Simulation summary

## CaCd2ZnO4 [Amm2, #38]
PBE0@PBE results
calculated Eg^dir: 2.636 eV

## TaTiRu3Co3 [P4mm, #99]
PET-OMat-S (machine-learned potential) results
remark: without LO-TO splitting
highest phonon wavenumber at q = 0 (without LO–TO splitting): 240 cm^-1

## ordered Sn0.25Ge0.75Se [Pm, #6], +1.5% equibiaxial strain in (001)
GLLB-SC results
electron band mass: 0.40 m0

## CsBiMo2O8 [P-3m1, #164], at the lattice parameters of CsInMo2O8
SCAN results
remark: doubtful
hole effective mass (harmonic mean over directions): 1.747 m0